formula  symmetry  system  theory  upper cut-off frequency enclosing 50% of the integrated spectral thermal conductivity κ(ω) [cm⁻¹]  upper cut-off frequency enclosing 90% of the integrated spectral thermal conductivity κ(ω) [cm⁻¹]
Lu3GdS6  P2_1/m  at T = 300 K  DFT (r2SCAN)  44  98
MnV2O5  Cmcm  at 600 K  r²SCAN+U  79  253
MoLa2O6  I4_1/acd  at T = 300 K  DFT (r2SCAN)  65  390
FeZnF4  Cmmm  at T = 300 K  r²SCAN+U  83  204
PtMnBaO6  P312  at T = 600 K  DFT (r2SCAN)  61  206
orthorhombic perovskite NbSrO3  -  at T = 300 K  DFT (r2SCAN)  146  391
Ca2LaNbO6  R3  at 300 K  DFT (r2SCAN)  47  154
alpha-Zn3BO7P  -  at T = 600 K  DFT (r2SCAN)  55  266
ErMnO3  Pnma  at 600 K  r²SCAN+U  66  430
Al12CaSi4O27  P-3  at T = 600 K  DFT (r2SCAN)  108  384
CuLa3O2S3  Pnma  at T = 300 K  DFT (r2SCAN)  48  118
FeP3O11  C2/c  at T = 600 K  r²SCAN+U  54  217
InCdPS  R3m  at T = 600 K  r²SCAN+rVV10  39  89
MgGaAlTe4  I-4  at 600 K  r²SCAN+rVV10  32  70
Cd2TeSe  P3m1  at T = 300 K  r²SCAN+rVV10  24  64
CrInTeO6  P-31c  at T = 300 K  r²SCAN+U  74  166
ZnHo2S4  Pnma  at T = 600 K  DFT (r2SCAN)  31  75
Ga4HgAs4Se  R3m  at T = 600 K  r²SCAN+rVV10  78  141
YAB (YAl3(BO3)4)  R32  at 600 K  DFT (r2SCAN)  125  356
LaAgOSe  P4/nmm  at 300 K  DFT (r2SCAN)  118  375
MoW7  Im-3m  at T = 600 K  DFT (r2SCAN)  121  171
YCrB2O6  R-3  at T = 600 K  r²SCAN+U  84  267
CdSnAsP  I212121  at 300 K  r²SCAN+rVV10  31  72
Cd2Cu2Ba2S5  C2/m  at T = 300 K  DFT (r2SCAN)  41  93
alpha-PbO2-type MgF2  -  at T = 600 K  DFT (r2SCAN)  126  336
CuMg2V2O8  P21/c  at 600 K  DFT (r2SCAN)  76  255
In2Te5  I4/m  at T = 600 K  r²SCAN+rVV10  27  64
Ba2Zn2P2O  C2/m  at 300 K  DFT (r2SCAN)  42  115
ScLuO3  P6_3cm  at T = 300 K  DFT (r2SCAN)  54  195
Sr3VB3O9  R-3  at T = 300 K  r²SCAN+U  61  159
Ti2Ba3O7  Fmm2  at T = 300 K  DFT (r2SCAN)  55  242
SnIn2TeO8  Cmmm  at T = 300 K  DFT (r2SCAN)  82  201